Simulation summary

Experiment gives SrHCl (P4/nmm) a density of 3.48 g/cm³ (PbClF type, 298 K). Within r²SCAN, SrHCl (P4/nmm) is found to have an energy above hull of 0.0 meV/atom, a cohesive energy of 3.63 eV/atom and a density of 3.51 g/cm³.
CuGa$_{3}$As$_{2}$Se$_{2}$ (P$\bar{4}$m2) was studied in r2SCAN + SOC (remark: The undoped crystal's own electrons and holes change the coefficient by 10 μV/K or more up to 10¹⁹ per cm³ at 600 K and up to 10²⁰ at 900 K, and the second set's often at heavier doping and lower temperature too. Those values, of which some even have their sign reversed, hang on the gap, and on giving electrons and holes the same relaxation time. r2SCAN usually makes a gap too narrow. HSE06 gives these bands a gap of 0.91 eV), where its undoped Seebeck coefficient (a, 300 K) equals -347 μV/K, its undoped Seebeck coefficient (a, 600 K) equals -166 μV/K, its undoped Seebeck coefficient (a, 900 K) equals -130 μV/K, its undoped Seebeck coefficient (c, 300 K) equals -390 μV/K, its undoped Seebeck coefficient (c, 600 K) equals -211 μV/K and its undoped Seebeck coefficient (c, 900 K) equals -182 μV/K.
Within HSE06, BaSrMnSe$_{3}$ (Pnma) is found to have an electronic permittivity of 5.31, a refractive index of 2.30, a birefringence of 0.015, a reflectance below the gap of 0.156 and an electronic polarisability of 24.0 Å³ per formula unit.
Within r2SCAN+U, Sr$_{4}$Ca$_{3}$MnO$_{8}$ (R$\bar{3}$m) is found to have a highest phonon frequency of 508 cm-1, a highest longitudinal phonon frequency at gamma of 506 cm-1, a mean phonon frequency of 249 cm-1, a Debye temperature of the mean phonon frequency of 477 K, a widest phonon gap of 0 cm-1 and a zero point energy of 46.2 meV/atom.